DFT results

With r2SCAN+rVV10, we obtain for rhombohedral IrNi3(11-20) surface (R-3m, rhombohedral) (d_slab = 7.8 Å) a density of states within about 0.2 eV of the Fermi level of 1.028 states/eV per atom, a spin polarisation near the Fermi level of -59.53 % and a largest spin moment on one atom of 1.017 μB.
With MS2, we obtain for TaAs (P-6m2) a density of states within about 0.2 eV of the Fermi level of 0.143 states/eV per atom.
With DFT-PBEsol, we obtain for rutile MoO2 (P42/mnm) a density of states within about 0.2 eV of the Fermi level of 0.318 states/eV per atom.
With DFT-PBE, we obtain for orthorhombic ordered Ta0.25Nb0.75N(100) surface (Imm2, orthorhombic) (d_slab = 5.9 Å) a density of states within about 0.2 eV of the Fermi level of 0.648 states/eV per atom.
Calculations on orthorhombic ordered Sn0.5Ge0.5 (Pmna, orthorhombic) with DFT-r2SCAN yield a density of states within about 0.2 eV of the Fermi level of 0.069 states/eV per atom.
With DFT-r2SCAN, we obtain for the (010) surface of MgSi (P-1) (11.5 Å film) a density of states within about 0.2 eV of the Fermi level of 0.191 states/eV per atom.
Calculations on the (100) surface of MnP-type WP (Pnma) (11.5 Å film) with DFT-PBE yield a density of states within about 0.2 eV of the Fermi level of 0.492 states/eV per atom.
With DFT-r2SCAN, we obtain for the (11-20) surface of GeSi3C3Sn (P3m1) (8.4 Å film) a density of states within about 0.2 eV of the Fermi level of 0.202 states/eV per atom.
Calculations on cubic Ti3Sn(111) surface (Pm-3m, cubic) (d_slab = 4.8 Å) with revPBE yield a density of states within about 0.2 eV of the Fermi level of 2.011 states/eV per atom.
With DFT-PBEsol, we obtain for the (11-20) surface of TaPbSe2 (P-6m2) (3.5 Å film) (remark: doubtful) a density of states within about 0.2 eV of the Fermi level of 0.576 states/eV per atom.
With DFT (LDA), we obtain for tetragonal Au (I4/mmm, tetragonal) a density of states within about 0.2 eV of the Fermi level of 0.279 states/eV per atom and a mean Fermi velocity of 13.92 10⁵ m/s.
With PBE+D3(BJ), we obtain for monoclinic In2Al2Se3Te3 (Pm, monoclinic) a density of states within about 0.2 eV of the Fermi level of 0.094 states/eV per atom.